## non-crystalline InGaZnO<sub>4</sub>, O atom (bonded to 1 In, 1 Ga and 1 Zn; 3.06 Å from the defect) at interstitial H (charge +1; as a hydroxyl; nearest metals Zn at 2.3 Å, Zn at 2.3 Å, Zn at 2.6 Å, Zn at 2.6 Å and In at 2.8 Å)
r²SCAN results
remark: such values missed their lab check; a learned potential made the glass
¹⁷O NMR quadrupolar coupling parameter C_Q: 3.79 MHz
EFG tensor asymmetry: 0.63